Computed values

| Crystal | Space group | Method | Result |
|---|---|---|---|
| SrCaLaBiO₆ | Pc | r2SCAN | mean electron mass 0.98 electron masses |
| RbMgGaF₆ | Imma | r2SCAN | distance to the next valence band 0.00 eV |
| C₁₃H₉NO₂ | P2₁ | r2SCAN+rVV10 | energy of formation -0.1 eV per atom |
| Rb₃VF₆ | C2/m | r2SCAN+U | site moments (V) 1.55 μB |
| Sc₅Mo | Cm | r2SCAN | net moment 0.0 μB per atom |
| YbGa₂ | P6/mmm | r2SCAN | interband ε2 (0.5 eV) 91; interband ε2 (0.75 eV) 46; interband ε2 (1 eV) 21; interband ε2 (1.25 eV) 14; interband ε2 (1.5 eV) 10; interband ε2 (2 eV) 15 |
| ScTaFe₂ | P4/mmm | r2SCAN | permittivity at 633 nm (ε1) 11; permittivity at 633 nm (ε2) 24 |
| C₃H₅N₉O₄ | P2₁/m | r2SCAN+rVV10 | mean electron mass 22.00 electron masses |